Calculations on α-Si3N4 (space group P31c) (+2.4% uniaxial strain along [0001]) with DFT-LDA yield a directional harmonic mean hole mass ⟨1/mh*⟩⁻¹ of 1.512 mₑ. With LDA+U, we obtain for Sr3VMnO8 (space group R3m, No. 160) (ε_biax = +2% in the (0001) plane) a directional harmonic mean hole mass ⟨1/mh*⟩⁻¹ of 3.415 mₑ and a maximum spin magnetic moment on a single atom of 1.894 Bohr magnetons. With DFT (PBE), we obtain for In2AlP2As (space group Imm2, No. 44) a directional harmonic mean hole mass ⟨1/mh*⟩⁻¹ of 0.160 mₑ. With DFT (PBEsol), we obtain for a sheet of W3Se5Te a directional harmonic mean hole mass ⟨1/mh*⟩⁻¹ of 0.457 mₑ. With RPBE, we obtain for SnSi4Ge5 (space group Imm2) a directional harmonic mean hole mass ⟨1/mh*⟩⁻¹ of 0.110 mₑ. Calculations on Cd2SeS (space group P-4m2) (+2% uniaxial strain along [100]) with PBE+D3(BJ) yield a directional harmonic mean hole mass ⟨1/mh*⟩⁻¹ of 0.221 mₑ. Calculations on Sc2BiO4I (space group P4/mmm, No. 123) with LDA (VWN) yield a directional harmonic mean hole mass ⟨1/mh*⟩⁻¹ of 0.851 mₑ. With DFT (PBEsol), we obtain for SrLa2SnO6 (space group P2_1/c, No. 14) (at p = 3 GPa) (remark: doubtful) a directional harmonic mean hole mass ⟨1/mh*⟩⁻¹ of 1.754 mₑ. Calculations on BaSrHf2O6 (space group P4/mmm, No. 123) (+1% uniaxial deformation along [001]) with DFT (PBEsol) (remark: doubtful) yield a directional harmonic mean hole mass ⟨1/mh*⟩⁻¹ of 1.228 mₑ. Calculations on GeSiS2Se2 (space group P1) (P1 order with 58% unlike pairs) with PBE+D3 (remark: doubtful) yield a directional harmonic mean hole mass ⟨1/mh*⟩⁻¹ of 0.700 mₑ. Calculations on anatase-type zirconium dioxide with mBJ yield a directional harmonic mean hole mass ⟨1/mh*⟩⁻¹ of 2.563 mₑ. With PBE+D3, we obtain for MgCdAs2O7 (space group C2) (remark: doubtful) a directional harmonic mean hole mass ⟨1/mh*⟩⁻¹ of 2.053 mₑ. Calculations on B3SbAs2 (space group Imm2, No. 44) with GLLB-SC yield a directional harmonic mean hole mass ⟨1/mh*⟩⁻¹ of 0.233 mₑ. Calculations on KScTi2O6 (space group P4/mmm) with revTPSS yield a directional harmonic mean hole mass ⟨1/mh*⟩⁻¹ of 1.399 mₑ. Calculations on YGaAl2N4 (space group Cm, No. 8) with DFT (PBEsol) yield a directional harmonic mean hole mass ⟨1/mh*⟩⁻¹ of 1.726 mₑ, a polycrystalline shear modulus in the Voigt-Reuss-Hill approximation of 57.02 GPa, a Hill-averaged Young's modulus of 153.0 GPa, a VRH Poisson's ratio of 0.341 and a vL (polycrystal) of 7.262 km s⁻¹. With r²SCAN+D3(BJ), we obtain for CsCl-type CsAu (space group Pm-3m) (+2.4% uniaxial strain along [001], other dimensions held) a directional harmonic mean hole mass ⟨1/mh*⟩⁻¹ of 0.201 mₑ, an E_strain of 1.557 meV/atom and a uniaxial tensile stress (negative in compression) of 0.548 GPa. Calculations on barium indium tantalate (space group P4/mmm, No. 123) (ε_biax = -1% in the (110) plane) with DFT (PBEsol) (remark: doubtful) yield a directional harmonic mean hole mass ⟨1/mh*⟩⁻¹ of 0.621 mₑ. Calculations on LiCuCl2 (space group R-3m, No. 166) with DFT (r2SCAN) yield a directional harmonic mean hole mass ⟨1/mh*⟩⁻¹ of 2.038 mₑ. Calculations on ZnSnO2 (space group P4mm, No. 99) with r²SCAN+rVV10 yield a directional harmonic mean hole mass ⟨1/mh*⟩⁻¹ of 0.974 mₑ. With DFT (r2SCAN), we obtain for ordered Ga0.25Al0.75As (space group Cm, No. 8) ([001]–[010] shear strain: +3%) a directional harmonic mean hole mass ⟨1/mh*⟩⁻¹ of 0.274 mₑ, an E_strain of 2.916 meV/atom and a shearing stress (τ) of 1.360 GPa. Calculations on W2Mo2S7Se (space group P3m1, No. 156) (ε_biax = +2% in the (0001) plane) with DFT-LDA (remark: doubtful: the gap is so narrow that the bands may be inverted) yield a directional harmonic mean hole mass ⟨1/mh*⟩⁻¹ of 0.748 mₑ. Calculations on ordered MoS0.5Se1.5 (space group P3m1, No. 156) ([1-100]–[11-20] shear strain: +1.5%) with PBE+D3(BJ) yield a directional harmonic mean hole mass ⟨1/mh*⟩⁻¹ of 0.890 mₑ, an E_strain of 1.013 meV/atom and a shearing stress (τ) of 1.143 GPa. With DFT-LDA, we obtain for CrGaS2I2 (space group Pmm2, No. 25) (remark: doubtful: the gap is so narrow that the bands may be inverted) a directional harmonic mean hole mass ⟨1/mh*⟩⁻¹ of 1.317 mₑ. Calculations on ordered MoS0.25Se1.75 (space group Pm, No. 6) (+2% uniaxial deformation along [100]) with GFN1-xTB (tight binding) (remark: doubtful: it relaxed to a cell whose proportions differ from the given one's by over 8%) yield a directional harmonic mean hole mass ⟨1/mh*⟩⁻¹ of 1.235 mₑ, an E_strain of 2.854 meV/atom and a uniaxial tensile stress (negative in compression) of 2.244 GPa. With DFT (PBE), we obtain for Mg2CdZn5Te8 (space group R3m) a directional harmonic mean hole mass ⟨1/mh*⟩⁻¹ of 0.342 mₑ. Calculations on ScAlO3 (space group R32) (at 4 GPa) with revPBE (remark: doubtful) yield a directional harmonic mean hole mass ⟨1/mh*⟩⁻¹ of 1.237 mₑ. Calculations on ordered Ge0.5Si0.5O2 (space group P6_3, No. 173) with PBE+D3(BJ) yield a directional harmonic mean hole mass ⟨1/mh*⟩⁻¹ of 2.159 mₑ. With rSCAN, we obtain for In2GaAlO6 (space group P-6m2, No. 187) (ε_biax = +1% in the (11-20) plane) (remark: doubtful) a directional harmonic mean hole mass ⟨1/mh*⟩⁻¹ of 1.955 mₑ. With DFT (PBEsol), we obtain for BaAl2ZrO6 (space group P2_1/m, No. 11) a directional harmonic mean hole mass ⟨1/mh*⟩⁻¹ of 1.472 mₑ. With PBE+D3(BJ), we obtain for ordered WS1.5Te0.5 (space group Imm2, No. 44) (remark: doubtful) a directional harmonic mean hole mass ⟨1/mh*⟩⁻¹ of 0.825 mₑ. Calculations on Pb7S4Se3 (space group R3m, No. 160) with RPBE (remark: doubtful) yield a directional harmonic mean hole mass ⟨1/mh*⟩⁻¹ of 0.177 mₑ. With DFT (PBEsol), we obtain for CsLi2Cl3 (space group Cmcm, No. 63) (remark: doubtful) a directional harmonic mean hole mass ⟨1/mh*⟩⁻¹ of 4.739 mₑ.